DFT results

- Ta3Co2Rh3 [Cmmm]: LDA (remark: doubtful: it includes the strain energy of another functional's geometry) mixing enthalpy with respect to Cmmm Ta<sub>3</sub>Rh<sub>5</sub> and Cmmm Ta<sub>3</sub>Co<sub>5</sub> 49.00 meV per atom